GaP, nearest-neighbor V$_{\mathrm{P}}$–Mg$_{\mathrm{Ga}}$ pair, in its lowest form at each charge; hybrid DFT (HSE06) (remark: not checked against measurements); Ω$_{rel}$ for q = -1 with E$_{F}$ at the valence-band maximum: -12.1 Å³; relaxation volume at charge -1, Fermi level at the bottom of the conduction band: -8.8 Å³; minimum dE_f/dε over defect orientations for biaxial tensile strain in the (001) plane, q = -1, E$_{F}$ at the VBM: 40 meV/%; max. slope of formation energy vs. (001) biaxial tensile strain across orientational variants of the defect, q = -1, E$_{F}$ = VBM: 147 meV/%; rate of change of the formation energy with uniaxial-stress tensile strain along [110], q = -1, Fermi energy at the valence band edge, lowest value over orientations: -10 meV/%; maximum strain derivative of the defect formation energy over orientations, uniaxial tension along [110], charge state -1, Fermi level at the VBM: 94 meV/%
GaAs, nearest-neighbor H$_{\mathrm{i}}$–Ga$_{\mathrm{As}}$ pair, in its lowest form at each charge; DD-r2SCAN; Ω$_{rel}$ for q = -1 with E$_{F}$ at the valence-band maximum: 10.9 Å³; relaxation volume at charge -1, Fermi level at the bottom of the conduction band: -7.2 Å³; minimum dE_f/dε over defect orientations for biaxial tensile strain in the (001) plane, q = -1, E$_{F}$ at the VBM: -63 meV/%; max. slope of formation energy vs. (001) biaxial tensile strain across orientational variants of the defect, q = -1, E$_{F}$ = VBM: -56 meV/%; rate of change of the formation energy with uniaxial-stress tensile strain along [110], q = -1, Fermi energy at the valence band edge, lowest value over orientations: -34 meV/%; maximum strain derivative of the defect formation energy over orientations, uniaxial tension along [110], charge state -1, Fermi level at the VBM: -24 meV/%